DFT results

| compound | system | theory | mean length of the bonds involved in the stretch [Å] |
|---|---|---|---|
| low-cristobalite SiO2(101) (single-silanol coverage: 4.9 nm⁻²) | band of the O-H stretch of weakly hydrogen-bonded OH bonded to Si (the lower in wavenumber of 2 such; 2 modes per cell) at the reacting site before the step O-H* + SiMe3(OEt) → O-SiMe2(OEt)* + CH4, 1.6 nm² cell | PBEsol | 0.985 |